Calculated properties

Within DFT (LDA), a sheet of ZrSe2Cl2 is found to have an E_vac − E_VBM of 6.08 eV.
A neutral sulfur self-interstitial in Mo₂NbTaS₈ (space group Pmm2) (24 atoms per supercell) was studied in HSE06+D3(BJ), where its D(E) averaged from about 0.4 eV below to about 0.4 eV above EF equals 0.125 states/eV per atom.
Indium-site aluminum (next to 2 As, 1 P and 1 Sb) in In₈PAs₆Sb (space group Fmm2) (site fraction 1/16) was studied in DFT-r2SCAN, where its substitutional energy equals -0.38 eV.
Within DFT-PBEsol, InScSi₂O₇ (space group C2) is found to have an average electron effective mass of 0.52 m_0.
Within r²SCAN+D3(BJ), a two-dimensional crystal of silicon ditelluride (SiTe₂) (space group P2₁/c) (1L nanosheet) is found to have a cleaving energy of 0.26 J/m^2.
The (110) surface of RhNbO4 (space group I41md) (11.9 Å film) was studied in DFT-HSE06, where its calculated band-gap energy equals 2.30 eV.
Within DFT-PBEsol, a neutral phosphorus monovacancy (8-fold site) in MgBa₂P₂ (space group Cmc2₁) (30 atoms per supercell, pure elements as reference) is found to have a formation enthalpy of 3.29 eV.
Within DFT-r2SCAN, the (101) facet of theta-CuAl₂ (9.4 Å thick film) is found to have a mean nearest-neighbour distance of 2.479 Å, a height difference between the highest and lowest nuclei in the film of 8.075 Å and a smallest interatomic separation of 2.420 Å.
Within DFT-r2SCAN, a neutral molybdenum monovacancy in MoNbSi (space group Pnma) (24 atoms per supercell, pure elements as reference) is found to have a formation enthalpy of 1.43 eV.
Mo substituting for Ti (8-fold site) in Ti3Co5 (space group Cmmm) (1 in 12) was studied in DFT-PBEsol, where its lattice parameter a equals 6.442 Å, its b-axis lattice constant equals 7.617 Å, its c-axis length equals 3.845 Å, its mean dopant-site bond length (CN = 8) equals 2.428 Å and its volume change per atom equals 0.324 %.
RuCaBa₂O₆ (space group Fm3̄m) was studied in DFT-r2SCAN (remark: not the ground state), where its D(E) averaged from about 0.4 eV below to about 0.4 eV above EF equals 0.338 states/eV per atom, its spin polarization near the Fermi level equals 97.25 %, its arithmetic mean of the Voigt and Reuss shear moduli equals 60.72 GPa, its VRH Young's modulus equals 156.3 GPa, its elastic stiffness constant C11 equals 224.1 GPa and its elastic stiffness constant C12 equals 71.89 GPa.
Within optB88-vdW, Pt₃Pd₉Nb₄ (space group Cm) (remark: doubtful: it includes the strain energy of another functional's geometry) is found to have a formation energy referenced to the Pmmn phases of NbPt₃ and NbPd₃ of -27.38 meV/atom.
Within DFT-PBEsol, MgSc2Pt2 (space group P4/mbm) is found to have a D(E) averaged from about 0.4 eV below to about 0.4 eV above EF of 0.725 states/eV per atom.
AuN₂Te (space group P1̄) was studied in GW (G0W0@HSE06), where its calculated band-gap energy equals 2.19 eV.
The (112̄0) facet of AsTe₂ (space group P3̄m1) (14.5 Å thick film) was studied in HISS, where its calculated band-gap energy equals 0.00 eV.
Neutral antisite gallium on the iridium sublattice (site 1 of 2) in GaIr₄Sc₅ (space group P4/mmm) (40 atoms per supercell, pure elements as reference) was studied in DFT-HSE06 (remark: doubtful: it includes the strain energy of another functional's geometry), where its formation enthalpy equals 1.30 eV.